[r2SCANh] AlTe [R3m], pressure: 8 GPa: computed band gap = 0.81 eV
[DFT (PBEsol)] Cu2Ga2Te3S [C2]: bulk modulus = 62 GPa
[HSE06 hybrid DFT] Zn₂Ni₂NbTi [P3̄m1]: volume = 13.5 Å³ per atom
[PET-MAD-S 1.6 (machine-learned potential)] CdIn4As4Se [R3m]: energy of formation = -0.45 eV per atom
[MACE-MPA-0 (machine-learned potential)] Ag₄OSe [P4mm]: energy of formation = -0.08 eV per atom
[HSE06 hybrid DFT] CaBa₂F₆ [Immm]: computed band gap = 8.66 eV
[DFT (PBEsol)] SrCaNI [R3m]: lowest optical phonon at the zone centre (negative if imaginary) = 70.74 cm⁻¹, mean electronic relative permittivity = 5.798, mean lattice thermal conductivity at 300 K = 2.836 W/(m K), lattice thermal conductivity across the c axis at 300 K = 3.284 W/(m K), lattice thermal conductivity along the c axis at 300 K = 1.940 W/(m K), mean lattice thermal conductivity at 300 K with a single isotope of each element = 2.840 W/(m K)
[r2SCAN meta-GGA] Cu₂Pt [P3̄m1]: lowest optical phonon at the zone centre (negative if imaginary) = 80.52 cm⁻¹
[r2SCAN meta-GGA] LiZrPtIn [F-43m]: hole mass (harmonic mean over directions) = 0.669 m_e
[r2SCAN+D3(BJ)] CsRb2TaPo4 [I-42m]: energy of formation = -0.71 eV per atom
[DFT (PBEsol)] Al₃Ga₃P₂Sb₄ [P3m1], lattice parameters set to Ga₃Al₃P₂As₄ values: density of states within about 0.4 eV of the Fermi level = 0.086 states/eV per atom
[DFT (PBEsol)] Al₂Fe₅ [R3̄m]: elastic constant C13 = 80.57 GPa, elastic constant C33 = 384.6 GPa, elastic constant C44 = 73.22 GPa, largest spin moment on one atom = 2.360 μB, Poisson's ratio (Hill average) = 0.301, longitudinal speed of sound in a polycrystal = 6.518 km/s
[MACE-MPA-0 (machine-learned potential)] ordered SrCaMgAs₀.₅P₁.₅ [Cm] (remark: without LO-TO splitting): top optical phonon = 311 cm⁻¹
[HSE06+D3] OF₂ [I4₁/amd], pressure: 1 GPa: lowest optical phonon at the zone centre (negative if imaginary) = -31.03 cm⁻¹
[r2SCAN meta-GGA] SnCaSi₂O₇ [C2] (remark: doubtful): hole mass (harmonic mean over directions) = 2.799 m_e
[MGGAC] HfMnF₆ [Fm3̄m]: computed band gap = 4.37 eV
[evGW0@r2SCAN] RbCdPO4 [I-4]: computed smallest direct gap = 6.525 eV
[MS2] Hf₂Te [I4/mmm]: density of states within about 0.2 eV of the Fermi level = 0.690 states/eV per atom, mean Fermi velocity = 4.977 10⁵ m/s
[DFT-LDA] NiZrSi [I4/mmm]: density of states within about 0.2 eV of the Fermi level = 0.688 states/eV per atom
[DSH] TiCu₄Te₄ [I4̄2m], pressure: 2 GPa: computed smallest direct gap = 2.039 eV
[r2SCAN meta-GGA] PbGe₅C₂ [Pmm2]: volume = 18.7 Å³ per atom
[WC] WTi2C2Si [P63/mmc]: density of states within about 0.4 eV of the Fermi level = 0.481 states/eV per atom
[DFT-LDA] ordered Hf₀.₅Zr₀.₅Au [P4mm]: energy of formation = -0.58 eV per atom
[DFT (PBEsol)] TaW2MoCo2 [Fmm2]: volume = 14.1 Å³ per atom